Calculated properties

We ran HSE06 on r²SCAN+rVV10 geometries on tetragonal (P42/nmc) ZrO2 with C on 6.25% of the cation sites (stress-free, one quasi-random Zr30C2O64 cell) (remark: not checked against measurements; the tetragonal cell is distorted, and is tetragonal only on average) and found that its theoretical energy gap (counting any defect levels) is 5.58 eV. We ran HSE06 on r²SCAN+rVV10 geometries on layered hexagonal AlN alloyed with Sc (33.3% of the cation sublattice), flat layers imposed (epitaxially strained to the (0001) plane of the wurtzite phase at +3% biaxial strain, single Al32Sc16N48 SQS) (remark: this method missed its lab check) and found that its theoretical energy gap (counting any defect levels) is 2.59 eV. We ran r²SCAN+rVV10 on polar orthorhombic (Pca21) Hf0.5Zr0.5O2 with Y on 6.25% of the cation sites and compensating vacancies on 1.56% of the O sites (clamped to the polar phase's (001) plane at 0% biaxial strain, in its own lowest orientation, one quasi-random Hf15Zr15Y2O63 cell) (remark: not checked against measurements) and found that its theoretical energy gap (counting any defect levels) is 3.79 eV. When monoclinic ZrO2, space group P21/c, doped with calcium (3.12% of cation sites) and containing 1.56% compensating oxygen vacancies (εxx = εyy = +1% referred to the polar phase's (001) plane, this phase's own lowest-energy orientation, one SQS realization, Zr31CaO63) is calculated with HSE06 on r²SCAN+rVV10 geometries (remark: not checked against measurements), the theoretical energy gap (counting any defect levels) is 5.23 eV.